formula, symmetry, case, functional, remark, result, experimental value
GaInN2, P-6m2, -, GGA-PBE, -, DOS within ~0.2 eV of EF 0.011 states/eV per atom, -
GaCdCuO3, P3m1, using the CuCdInO3 cell parameters, GGA-PBEsol, -, DOS within ~0.2 eV of EF 0.231 states/eV per atom, -
AlGa2AsSb2, I-4m2, -, r²SCAN, "doubtful: the k-mesh, or the interpolation on it, may be too coarse", DOS within ~0.2 eV of EF 0.341 states/eV per atom, -
CSi5, I-4m2, +0.75% [100]/[001] shear strain, PBEsol+D3, -, DOS within ~0.2 eV of EF 0.058 states/eV per atom, -
BaInH3, Pm-3m, using the LiBaH3 cell parameters, GGA-PBEsol, -, DOS within ~0.2 eV of EF 0.419 states/eV per atom, -
chromium ditelluride, -, "sheet, uniaxial ΔL/L0 = +1% along the in-plane direction orthogonal to a shortest lattice vector", GGA-PBEsol, -, DOS within ~0.2 eV of EF 0.633 states/eV per atom; spin polarisation near the Fermi level 70.95 %; largest local spin magnetic moment μ_spin 2.606 μB; uniaxial stress as force per unit width (positive for tension) 0.325 N/m, -
BaCdVO4, I4mm, -, DFT-LDA, -, DOS within ~0.2 eV of EF 0.435 states/eV per atom; spin polarisation near the Fermi level 66.60 %; largest local spin magnetic moment μ_spin 0.639 μB, -
MgY2Ge2, P4/mbm, -, LAK, -, DOS within ~0.2 eV of EF 0.231 states/eV per atom, -
AuPd, R-3m, (0001) in-plane biaxial strain of +2.25%, BLYP, -, DOS within ~0.2 eV of EF 0.681 states/eV per atom; avg. Fermi velocity vF 4.602 10⁵ m/s; strain energy Es 7.477 meV/atom; direction-averaged in-plane stress σip (positive for tension) 2.750 GPa, -
Co2TiZrSi4, Pm, -, r²SCAN, -, DOS within ~0.2 eV of EF 0.483 states/eV per atom, -
PbMn2GeO6, P4mm, -, rev-vdW-DF2, doubtful, DOS within ~0.2 eV of EF 0.145 states/eV per atom; spin polarisation near the Fermi level 73.59 %, -
RuMoNi6, P-6m2, at 2.5 GPa, GGA-PBEsol, -, DOS within ~0.2 eV of EF 1.379 states/eV per atom, -
fcc lanthanum metal, -, -, rSCAN, -, DOS within ~0.2 eV of EF 1.700 states/eV per atom; avg. Fermi velocity vF 4.175 10⁵ m/s, -
ZrTa2WC4, Cmmm, +2% biaxial strain in the (010) plane, GGA-PBEsol, -, DOS within ~0.2 eV of EF 0.324 states/eV per atom, -
nickel, -, -, DFT-LDA, -, DOS within ~0.2 eV of EF 1.630 states/eV per atom; avg. Fermi velocity vF 2.920 10⁵ m/s; spin polarisation near the Fermi level -78.02 %; modulus of rigidity (Hill average) 118.8 GPa; modulus of elasticity (Hill average) 310.1 GPa; elastic modulus C11 360.8 GPa, "shear modulus = 73 GPa (approximate, depends on sample preparation), Young's modulus = 207 GPa (bulk), C11 = 250 GPa (rounded values)"
GeSb2Se2Te2, R-3m, (0001) in-plane biaxial strain of +1.5%, r²SCAN, -, DOS within ~0.2 eV of EF 0.113 states/eV per atom; strain energy Es 2.997 meV/atom; direction-averaged in-plane stress σip (positive for tension) 1.187 GPa, -
WHfSe4, P3m1, -, rev-vdW-DF2, -, DOS within ~0.2 eV of EF 0.318 states/eV per atom, -
Mo2VZrSi4, Pmm2, using the ZrTiMo2Si4 cell parameters, optB88-vdW, -, DOS within ~0.2 eV of EF 0.664 states/eV per atom, -
ReB, Cmcm, -, r²SCAN+rVV10, -, DOS within ~0.2 eV of EF 0.445 states/eV per atom; avg. Fermi velocity vF 6.181 10⁵ m/s, -
WVN2, Pmm2, "+2.4% (001) biaxial strain, out-of-plane dimension fixed", WC, -, DOS within ~0.2 eV of EF 0.501 states/eV per atom, -
ReWTe4, P-6m2, -, rev-vdW-DF2, -, DOS within ~0.2 eV of EF 0.588 states/eV per atom, -
rock salt lutetium(III) nitride, -, -, rev-vdW-DF2, -, DOS within ~0.2 eV of EF 0.040 states/eV per atom, -
cubic double perovskite barium bismuth oxide, -, -, vdW-DF2, doubtful, DOS within ~0.2 eV of EF 0.191 states/eV per atom; energy relative to the C2/m phase 47.59 meV/atom, -
SnVS4, P-3m1, uniaxial strain ∥ [1-100]: -1%, DFT-LDA, doubtful, DOS within ~0.2 eV of EF 0.308 states/eV per atom; spin polarisation near the Fermi level 73.26 %, -
Ag2NiSn, Fm-3m, -, GGA-PBE, -, DOS within ~0.2 eV of EF 0.542 states/eV per atom; avg. Fermi velocity vF 5.982 10⁵ m/s, -
rock salt tin antimonide, -, -, DFT-LDA, -, DOS within ~0.2 eV of EF 0.449 states/eV per atom; avg. Fermi velocity vF 13.50 10⁵ m/s; modulus of rigidity (Hill average) 30.57 GPa; modulus of elasticity (Hill average) 78.94 GPa; elastic modulus C11 148.1 GPa; elastic modulus C12 20.50 GPa, -
Al2AgMn, P4/mmm, using the MnNiAl2 cell parameters, GGA-PBE, -, DOS within ~0.2 eV of EF 0.490 states/eV per atom; avg. Fermi velocity vF 3.795 10⁵ m/s; spin polarisation near the Fermi level -55.66 %; largest local spin magnetic moment μ_spin 1.278 μB, -
V4HfN5, Immm, -, GGA-PBEsol, -, DOS within ~0.2 eV of EF 0.663 states/eV per atom, -
SnCaSe2Te, -, "sheet, using the PbSnSe2Te cell parameters", WC, -, DOS within ~0.2 eV of EF 0.821 states/eV per atom, -
Co2NiSi6, Immm, -, DFT-LDA, -, DOS within ~0.2 eV of EF 0.224 states/eV per atom, -
NbZr2N3, P-3m1, (0001) in-plane biaxial strain of +2%, GGA-PBEsol, -, DOS within ~0.2 eV of EF 0.371 states/eV per atom; direction-averaged in-plane stress σip (positive for tension) 8.738 GPa, -
TaSi4C5, Cm, -, GFN1-xTB (tight binding), -, DOS within ~0.2 eV of EF 0.366 states/eV per atom; modulus of rigidity (Hill average) 85.44 GPa; modulus of elasticity (Hill average) 221.9 GPa; VRH Poisson's ratio 0.299; longitudinal wave speed cL in a polycrystal 7.738 km s⁻¹; S-wave velocity of the polycrystalline material 4.145 km s⁻¹, -